Relaxed structures from a DFT study of Zr on Pt's site at the 1/2⟨110⟩ 60° dislocation in Pt (Fm-3m)

They can include metastable forms and reference structures, such as a clean host or a free molecule. Learned potentials proposed many of the starting structures, and made any amorphous part.

The defect in the dipole's cell (Pt629Zr), relaxed in PBEsol with the first 417 atoms held:
630
Lattice="42.2779 0 -0.6929 1.1936 27.1104 0.6847 0 0 8.3149" pbc="T T T"
Pt 19.886 1.14 -0.294
Pt 40.86 10.074 -0.264
Pt 42.398 12.442 -0.335
Pt 14.929 1.365 -0.198
Pt 28.166 5.28 -0.194
Pt 23.306 5.441 -0.23
Pt 25.012 7.633 -0.173
Pt 39.349 7.726 -0.17
Pt 36.134 9.88 -0.16
Pt 41.211 3.319 -0.053
Pt 37.839 5.403 -0.083
Pt 29.799 7.508 -0.136
Pt 34.577 7.553 -0.115
Pt 31.403 9.778 -0.118
Pt 26.667 9.852 -0.117
Pt 23.578 12.271 -0.046
Pt 20.491 14.74 0.061
Pt 22.11 16.962 0.119
Pt 6.497 8.136 0.16
Pt 19.104 19.406 0.208
Pt 20.867 21.591 0.25
Pt 3.283 10.302 0.276
Pt 22.611 23.738 0.27
Pt 1.832 7.935 0.397
Pt 19.376 26.111 0.375
Pt 3.902 3.552 0.641
Pt 0.425 5.613 0.55
Pt 2.385 1.282 0.67
Pt 5.384 5.79 0.67
Pt 7.409 1.505 0.841
Pt 22.359 1.022 1.047
Pt 17.409 1.259 1.143
Pt 24.053 3.176 1.091
Pt 12.444 1.446 1.191
Pt 19.124 3.394 1.151
Pt 9.064 3.68 1.159
Pt 30.59 5.237 1.244
Pt 25.738 5.352 1.16
Pt 20.866 5.542 1.173
Pt 15.929 5.752 1.247
Pt 27.405 7.556 1.227
Pt 22.625 7.728 1.214
Pt 41.734 7.829 1.162
Pt 38.498 9.97 1.181
Pt 14.135 3.605 1.255
Pt 35.419 5.313 1.308
Pt 40.266 5.507 1.277
Pt 10.762 5.854 1.346
Pt 32.19 7.507 1.269
Pt 36.963 7.631 1.253
Pt 17.899 7.949 1.26
Pt 13.284 8.148 1.343
Pt 29.034 9.793 1.27
Pt 33.769 9.811 1.255
Pt 24.306 9.941 1.27
Pt 19.616 10.17 1.302
Pt 25.925 12.167 1.324
Pt 42.171 1.156 1.377
Pt 8.763 8.133 1.436
Pt 14.958 10.408 1.369
Pt 21.236 12.392 1.36
Pt 16.558 12.638 1.411
Pt 22.828 14.614 1.423
Pt 2.049 26.11 1.411
Pt 7.009 26.345 1.436
Pt 10.299 10.499 1.458
Pt 11.866 12.784 1.473
Pt 18.149 14.861 1.467
Pt 13.451 15.044 1.499
Pt 8.742 15.061 1.545
Pt 19.773 17.083 1.526
Pt 15.062 17.283 1.539
Pt 10.327 17.362 1.539
Pt 7.154 19.589 1.536
Pt 3.893 21.74 1.505
Pt 8.726 21.892 1.52
Pt 5.439 24.047 1.453
Pt 5.625 10.413 1.583
Pt 7.17 12.741 1.56
Pt 4.032 14.919 1.631
Pt 5.595 17.263 1.58
Pt 21.477 19.298 1.577
Pt 2.381 19.417 1.591
Pt 16.719 19.502 1.596
Pt 11.931 19.631 1.558
Pt 13.566 21.857 1.617
Pt 10.327 24.161 1.561
Pt 4.186 8.041 1.68
Pt 0.937 10.184 1.742
Pt 2.468 12.557 1.679
Pt 18.426 21.693 1.653
Pt 20.14 23.853 1.695
Pt 15.229 24.049 1.711
Pt 21.849 25.993 1.715
Pt 11.971 26.372 1.709
Pt 16.908 26.219 1.792
Pt 2.878 5.714 1.933
Pt 1.406 3.435 2.005
Pt 4.893 1.414 2.082
Pt 6.46 3.672 2.175
Pt 42.398 12.442 2.437
Pt 19.886 1.14 2.478
Pt 9.943 1.492 2.474
Pt 21.594 3.28 2.498
Pt 23.306 5.441 2.541
Pt 40.859 10.074 2.507
Pt 14.929 1.365 2.573
Pt 16.637 3.508 2.587
Pt 28.166 5.28 2.577
Pt 18.411 5.65 2.59
Pt 8.079 5.824 2.644
Pt 29.799 7.508 2.636
Pt 25.012 7.633 2.599
Pt 39.349 7.726 2.602
Pt 20.252 7.835 2.617
Pt 36.134 9.88 2.612
Pt 41.211 3.319 2.719
Pt 11.615 3.668 2.662
Pt 37.839 5.403 2.688
Pt 13.394 5.828 2.683
Pt 34.577 7.553 2.657
Pt 15.576 8.061 2.684
Pt 31.403 9.778 2.654
Pt 26.667 9.852 2.654
Pt 21.955 10.049 2.667
Pt 17.285 10.295 2.717
Pt 23.578 12.271 2.726
Pt 11.017 8.177 2.773
Pt 12.629 10.482 2.798
Pt 18.898 12.518 2.77
Pt 14.214 12.732 2.826
Pt 20.491 14.74 2.833
Pt 2.986 23.939 2.84
Pt 4.534 26.236 2.789
Pt 6.497 8.136 2.932
Pt 7.97 10.47 2.898
Pt 9.519 12.784 2.899
Pt 15.803 14.967 2.87
Pt 11.096 15.078 2.904
Pt 22.11 16.962 2.891
Pt 17.423 17.193 2.923
Pt 7.96 17.331 2.938
Pt 12.695 17.344 2.923
Pt 4.767 19.512 2.939
Pt 9.541 19.634 2.925
Pt 6.312 21.83 2.886
Pt 11.142 21.902 2.95
Pt 7.883 24.131 2.87
Pt 9.486 26.403 2.935
Pt 3.283 10.302 3.048
Pt 4.817 12.664 3.001
Pt 6.387 15.004 2.968
Pt 3.231 17.173 3.01
Pt 19.104 19.406 2.98
Pt 14.325 19.58 2.967
Pt 20.867 21.591 3.021
Pt 15.994 21.783 3.035
Pt 22.611 23.738 3.042
Pt 12.779 24.121 3.044
Pt 1.679 14.814 3.077
Pt 17.681 23.958 3.103
Pt 19.376 26.111 3.147
Pt 1.832 7.935 3.169
Pt 14.443 26.308 3.173
Pt 0.425 5.613 3.322
Pt 2.385 1.282 3.441
Pt 3.902 3.552 3.412
Pt 5.385 5.79 3.442
Pt 7.409 1.505 3.613
Pt 22.359 1.022 3.818
Pt 17.409 1.259 3.915
Pt 24.053 3.176 3.863
Pt 19.124 3.394 3.923
Pt 9.064 3.68 3.931
Pt 25.738 5.352 3.931
Pt 20.866 5.543 3.944
Pt 41.734 7.829 3.933
Pt 12.444 1.446 3.963
Pt 14.135 3.605 4.027
Pt 30.59 5.237 4.016
Pt 40.266 5.507 4.048
Pt 15.929 5.752 4.018
Pt 32.19 7.507 4.04
Pt 27.405 7.556 3.998
Pt 36.963 7.631 4.025
Pt 22.625 7.728 3.986
Pt 17.9 7.949 4.032
Pt 29.034 9.793 4.042
Pt 33.769 9.811 4.026
Pt 24.306 9.941 4.042
Pt 38.498 9.97 3.953
Pt 42.171 1.156 4.149
Pt 35.419 5.313 4.079
Pt 10.763 5.854 4.118
Pt 13.284 8.148 4.114
Pt 19.616 10.17 4.074
Pt 14.958 10.408 4.14
Pt 25.925 12.167 4.095
Pt 21.236 12.392 4.132
Pt 8.763 8.133 4.208
Pt 10.299 10.499 4.23
Pt 16.558 12.638 4.183
Pt 11.866 12.784 4.245
Pt 22.828 14.614 4.195
Pt 18.149 14.861 4.239
Pt 5.439 24.047 4.225
Pt 2.049 26.11 4.182
Pt 7.009 26.345 4.208
Pt 7.17 12.741 4.331
Pt 13.451 15.044 4.271
Pt 8.742 15.061 4.316
Pt 19.773 17.083 4.298
Pt 15.062 17.283 4.311
Pt 10.327 17.362 4.311
Pt 21.477 19.298 4.349
Pt 7.153 19.589 4.308
Pt 11.931 19.631 4.33
Pt 3.893 21.74 4.277
Pt 8.726 21.892 4.292
Pt 10.327 24.161 4.332
Pt 5.625 10.413 4.355
Pt 2.468 12.557 4.45
Pt 4.032 14.919 4.403
Pt 5.595 17.263 4.352
Pt 2.381 19.417 4.362
Pt 16.719 19.502 4.367
Pt 18.426 21.693 4.425
Pt 13.566 21.857 4.389
Pt 4.186 8.041 4.452
Pt 0.937 10.184 4.514
Pt 20.14 23.853 4.467
Pt 15.229 24.049 4.482
Pt 21.849 25.992 4.487
Pt 11.971 26.372 4.48
Pt 16.908 26.219 4.564
Pt 2.878 5.714 4.705
Pt 1.406 3.435 4.777
Pt 4.894 1.414 4.854
Pt 6.46 3.672 4.947
Pt 19.886 1.14 5.25
Pt 9.943 1.492 5.246
Pt 42.398 12.442 5.208
Pt 14.929 1.365 5.345
Pt 21.594 3.28 5.27
Pt 28.166 5.28 5.349
Pt 23.306 5.441 5.313
Pt 40.859 10.074 5.279
Pt 16.638 3.508 5.359
Pt 11.615 3.668 5.433
Pt 18.412 5.65 5.362
Pt 8.079 5.824 5.416
Pt 29.799 7.508 5.408
Pt 25.012 7.633 5.37
Pt 34.577 7.553 5.428
Pt 39.349 7.726 5.373
Pt 20.252 7.835 5.389
Pt 31.403 9.778 5.425
Pt 26.667 9.852 5.426
Pt 36.134 9.88 5.384
Pt 21.955 10.049 5.439
Pt 41.211 3.319 5.491
Pt 37.839 5.403 5.46
Pt 13.394 5.828 5.455
Pt 15.576 8.061 5.456
Pt 11.017 8.177 5.545
Pt 17.285 10.295 5.489
Pt 23.578 12.271 5.498
Pt 18.898 12.518 5.542
Pt 12.629 10.482 5.569
Pt 14.214 12.732 5.597
Pt 20.491 14.74 5.604
Pt 15.803 14.967 5.641
Pt 2.986 23.939 5.612
Pt 7.883 24.131 5.642
Pt 4.534 26.236 5.56
Pt 6.497 8.136 5.703
Pt 7.97 10.47 5.67
Pt 9.519 12.784 5.67
Pt 6.387 15.004 5.739
Pt 11.096 15.078 5.675
Pt 22.11 16.962 5.663
Pt 17.423 17.193 5.695
Pt 7.96 17.331 5.71
Pt 12.695 17.344 5.695
Pt 4.767 19.512 5.711
Pt 9.541 19.634 5.697
Pt 14.325 19.58 5.739
Pt 6.312 21.83 5.658
Pt 11.142 21.902 5.722
Pt 9.486 26.403 5.706
Pt 3.283 10.302 5.819
Pt 4.817 12.664 5.772
Pt 1.679 14.814 5.848
Pt 3.231 17.173 5.782
Pt 19.104 19.406 5.751
Pt 20.867 21.591 5.793
Pt 15.994 21.783 5.807
Pt 22.61 23.738 5.813
Pt 12.779 24.121 5.815
Pt 1.832 7.935 5.94
Pt 17.68 23.958 5.875
Pt 19.376 26.111 5.919
Pt 14.443 26.308 5.944
Pt 0.425 5.613 6.093
Pt 2.385 1.282 6.213
Pt 3.902 3.552 6.184
Pt 5.385 5.79 6.213
Pt 7.409 1.505 6.384
Pt 22.359 1.022 6.59
Pt 24.053 3.176 6.634
Pt 17.409 1.259 6.687
Pt 12.444 1.446 6.735
Pt 19.124 3.394 6.695
Pt 9.064 3.68 6.702
Pt 25.738 5.352 6.703
Pt 20.866 5.543 6.716
Pt 41.734 7.829 6.705
Pt 38.498 9.97 6.725
Pt 14.135 3.605 6.798
Pt 30.59 5.237 6.788
Pt 40.266 5.507 6.82
Pt 15.929 5.752 6.79
Pt 32.19 7.507 6.812
Pt 27.405 7.556 6.77
Pt 36.963 7.631 6.797
Pt 22.625 7.728 6.758
Pt 17.9 7.949 6.803
Pt 29.034 9.793 6.814
Pt 33.769 9.811 6.798
Pt 24.306 9.941 6.814
Pt 19.616 10.17 6.846
Pt 42.171 1.156 6.921
Pt 35.419 5.313 6.851
Pt 10.762 5.854 6.889
Pt 13.284 8.148 6.886
Pt 14.958 10.408 6.912
Pt 25.925 12.167 6.867
Pt 21.236 12.392 6.904
Pt 8.763 8.133 6.98
Pt 10.299 10.499 7.002
Pt 16.558 12.638 6.954
Pt 11.866 12.784 7.017
Pt 22.828 14.614 6.966
Pt 18.149 14.861 7.011
Pt 13.451 15.044 7.042
Pt 3.893 21.74 7.048
Pt 5.439 24.047 6.996
Pt 2.049 26.11 6.954
Pt 7.009 26.345 6.979
Pt 5.625 10.413 7.126
Pt 7.17 12.741 7.103
Pt 8.742 15.061 7.088
Pt 19.773 17.083 7.07
Pt 5.595 17.263 7.123
Pt 15.062 17.283 7.083
Pt 10.327 17.362 7.083
Pt 21.477 19.298 7.12
Pt 2.381 19.417 7.134
Pt 16.719 19.502 7.139
Pt 7.153 19.589 7.08
Pt 11.931 19.631 7.101
Pt 8.726 21.892 7.063
Pt 10.327 24.161 7.104
Pt 4.186 8.041 7.224
Pt 2.468 12.557 7.222
Pt 4.032 14.919 7.174
Pt 18.426 21.693 7.196
Pt 13.566 21.857 7.16
Pt 20.14 23.853 7.239
Pt 0.937 10.184 7.286
Pt 15.229 24.049 7.254
Pt 21.849 25.992 7.259
Pt 16.908 26.219 7.336
Pt 11.971 26.372 7.252
Pt 1.406 3.435 7.549
Pt 2.878 5.714 7.477
Pt 4.893 1.414 7.625
Pt 6.46 3.672 7.718
Pt 9.943 1.492 8.018
Pt 21.594 3.28 8.042
Pt 16.637 3.508 8.131
Pt 18.411 5.65 8.134
Pt 11.615 3.668 8.205
Pt 8.079 5.824 8.187
Pt 13.393 5.828 8.227
Pt 20.252 7.835 8.16
Pt 15.576 8.061 8.227
Pt 21.955 10.049 8.211
Pt 11.017 8.177 8.317
Pt 17.285 10.295 8.261
Pt 12.629 10.482 8.341
Pt 18.898 12.518 8.314
Pt 4.533 26.236 8.332
Pt 7.97 10.47 8.442
Pt 14.214 12.732 8.369
Pt 9.519 12.784 8.442
Pt 15.803 14.967 8.413
Pt 11.096 15.078 8.447
Pt 6.312 21.83 8.429
Pt 2.986 23.939 8.384
Pt 7.883 24.131 8.414
Pt 4.817 12.664 8.544
Pt 6.387 15.004 8.511
Pt 17.423 17.193 8.467
Pt 7.96 17.331 8.482
Pt 12.695 17.344 8.467
Pt 4.767 19.512 8.483
Pt 9.541 19.634 8.468
Pt 14.325 19.58 8.511
Pt 11.142 21.902 8.493
Pt 9.485 26.403 8.478
Pt 1.679 14.814 8.62
Pt 3.231 17.173 8.554
Pt 15.994 21.783 8.578
Pt 17.68 23.958 8.647
Pt 12.779 24.121 8.587
Pt 14.443 26.308 8.716
Pt 24.825 0.914 -0.369
Pt 29.759 0.783 -0.295
Pt 26.5 3.088 -0.289
Pt 39.262 14.589 -0.26
Pt 37.7 12.223 -0.212
Pt 31.408 2.983 -0.136
Pt 33.006 5.251 -0.097
Pt 28.275 12.091 -0.077
Pt 32.986 12.078 -0.123
Pt 29.857 14.345 -0.051
Pt 34.561 14.393 -0.141
Pt 34.731 0.805 -0.01
Pt 39.69 1.031 0.014
Pt 36.295 3.1 -0.029
Pt 25.168 14.496 0.011
Pt 31.429 16.625 -0.036
Pt 32.95 19.004 0.008
Pt 26.768 16.728 0.055
Pt 28.439 18.992 0.088
Pt 31.018 21.281 0.098
Pt 23.827 19.184 0.162
Pt 25.812 21.385 0.175
Pt 27.615 23.53 0.174
Pt 32.696 23.473 0.238
Pt 29.299 25.696 0.235
Pt 24.327 25.874 0.279
Pt 34.332 25.647 0.591
Pt 36.282 21.351 0.749
Pt 37.807 23.584 0.781
Pt 42.797 23.824 0.779
Pt 39.345 25.857 0.753
Pt 41.304 21.532 0.867
Pt 27.283 0.83 1.02
Pt 39.896 19.214 1.022
Pt 28.947 3.027 1.146
Pt 40.051 12.33 1.114
Pt 41.609 14.704 1.061
Pt 38.445 16.844 1.144
Pt 35.343 12.131 1.223
Pt 36.916 14.468 1.191
Pt 32.243 0.747 1.265
Pt 33.85 3.011 1.327
Pt 30.63 12.057 1.29
Pt 32.209 14.346 1.295
Pt 33.765 16.645 1.296
Pt 35.228 18.982 1.266
Pt 37.196 0.904 1.404
Pt 38.747 3.202 1.353
Pt 27.512 14.404 1.368
Pt 29.098 16.651 1.397
Pt 30.7 18.95 1.436
Pt 24.441 16.838 1.476
Pt 26.147 19.074 1.513
Pt 28.31 21.308 1.523
Pt 33.567 21.292 1.515
Pt 30.126 23.475 1.54
Pt 23.314 21.483 1.601
Pt 25.095 23.625 1.605
Pt 26.806 25.766 1.624
Pt 0.869 17.07 1.683
Pt 31.774 25.689 1.722
Pt 35.227 23.452 2.039
Pt 36.823 25.721 2.112
Pt 41.833 25.983 2.123
Pt 40.315 23.702 2.185
Pt 42.276 19.314 2.334
Pt 38.838 21.43 2.254
Pt 24.823 0.913 2.403
Pt 40.792 16.963 2.449
Pt 29.737 0.808 2.477
Pt 26.5 3.088 2.483
Pt 39.264 14.588 2.511
Pt 37.537 19.105 2.514
Pt 31.408 2.986 2.638
Pt 32.985 12.074 2.649
Pt 37.7 12.219 2.56
Pt 34.564 14.377 2.634
Pt 36.107 16.719 2.608
Pt 36.292 3.094 2.741
Pt 33.007 5.25 2.675
Pt 28.276 12.092 2.694
Pt 29.86 14.349 2.721
Pt 31.431 16.629 2.736
Pt 34.719 0.792 2.76
Pt 39.681 1.03 2.782
Pt 25.168 14.496 2.783
Pt 26.768 16.728 2.826
Pt 32.964 18.982 2.772
Pt 28.436 18.987 2.859
Pt 23.825 19.182 2.935
Pt 30.917 21.279 2.873
Pt 25.771 21.38 2.95
Pt 1.467 21.638 2.913
Pt 27.59 23.525 2.947
Pt 32.628 23.475 3.016
Pt 29.28 25.693 3.007
Pt 24.324 25.873 3.051
Pt 34.305 25.631 3.363
Pt 36.321 21.345 3.535
Pt 42.801 23.827 3.549
Pt 39.335 25.856 3.52
Pt 41.322 21.533 3.632
Pt 37.811 23.583 3.551
Pt 27.282 0.831 3.796
Pt 41.608 14.704 3.833
Pt 39.899 19.211 3.789
Pt 28.947 3.027 3.923
Pt 40.051 12.33 3.886
Pt 38.447 16.842 3.914
Pt 32.248 0.742 4.035
Pt 35.343 12.129 3.998
Pt 36.918 14.465 3.957
Pt 35.228 18.998 4.043
Pt 33.851 3.01 4.098
Pt 38.747 3.205 4.123
Pt 30.63 12.059 4.062
Pt 32.209 14.349 4.067
Pt 27.512 14.403 4.14
Pt 33.765 16.65 4.063
Pt 37.201 0.908 4.175
Pt 29.098 16.651 4.17
Pt 24.441 16.838 4.248
Pt 30.701 18.952 4.203
Pt 26.147 19.075 4.286
Pt 28.317 21.307 4.289
Pt 33.606 21.318 4.304
Pt 30.119 23.472 4.323
Pt 23.317 21.483 4.379
Pt 25.095 23.625 4.382
Pt 26.804 25.766 4.397
Pt 0.869 17.07 4.455
Pt 31.758 25.702 4.468
Pt 35.26 23.455 4.808
Pt 36.836 25.725 4.883
Pt 41.837 25.987 4.892
Pt 38.884 21.432 5.013
Pt 40.328 23.71 4.952
Pt 42.274 19.316 5.106
Pt 24.825 0.914 5.175
Pt 40.792 16.963 5.221
Pt 29.758 0.782 5.257
Pt 26.499 3.088 5.255
Pt 37.7 12.221 5.333
Pt 39.263 14.588 5.283
Pt 37.549 19.104 5.28
Pt 31.408 2.982 5.408
Pt 33.006 5.25 5.446
Pt 32.986 12.079 5.421
Pt 34.561 14.392 5.404
Pt 36.11 16.711 5.37
Pt 34.735 0.803 5.531
Pt 36.296 3.1 5.511
Pt 28.276 12.092 5.466
Pt 29.859 14.349 5.492
Pt 31.43 16.632 5.509
Pt 32.962 19.003 5.53
Pt 39.694 1.037 5.551
Pt 25.169 14.497 5.554
Pt 26.768 16.728 5.598
Pt 28.438 18.99 5.631
Pt 31.046 21.284 5.644
Pt 23.828 19.184 5.708
Pt 25.819 21.385 5.725
Pt 1.469 21.638 5.687
Pt 27.612 23.53 5.72
Pt 32.659 23.486 5.794
Pt 29.293 25.695 5.782
Pt 24.326 25.874 5.824
Pt 34.337 25.64 6.133
Pt 36.384 21.34 6.312
Pt 37.836 23.593 6.322
Pt 42.801 23.826 6.322
Pt 39.355 25.867 6.291
Pt 41.311 21.534 6.41
Pt 27.288 0.832 6.565
Pt 41.608 14.704 6.605
Pt 39.897 19.214 6.566
Pt 28.951 3.023 6.691
Pt 40.051 12.33 6.658
Pt 36.915 14.473 6.732
Pt 38.444 16.845 6.686
Pt 32.257 0.744 6.806
Pt 30.631 12.058 6.833
Pt 35.343 12.135 6.768
Pt 32.209 14.352 6.838
Pt 33.761 16.669 6.837
Pt 35.247 18.989 6.805
Pt 37.228 0.93 6.947
Pt 33.853 3.014 6.869
Pt 38.753 3.208 6.896
Pt 27.512 14.404 6.911
Pt 29.099 16.654 6.942
Pt 24.441 16.838 7.02
Pt 30.703 18.956 6.973
Pt 26.15 19.074 7.057
Pt 28.39 21.313 7.06
Zr 33.677 21.299 7.063
Pt 23.33 21.486 7.147
Pt 30.141 23.474 7.092
Pt 0.869 17.071 7.227
Pt 25.105 23.628 7.151
Pt 26.812 25.769 7.168
Pt 31.8 25.664 7.259
Pt 35.297 23.482 7.582
Pt 40.323 23.708 7.728
Pt 36.882 25.769 7.654
Pt 41.84 25.986 7.666
Pt 38.849 21.433 7.804
Pt 42.274 19.316 7.879
Pt 40.791 16.963 7.992
Pt 37.541 19.103 8.063
Pt 36.107 16.714 8.152
Pt 1.465 21.637 8.458
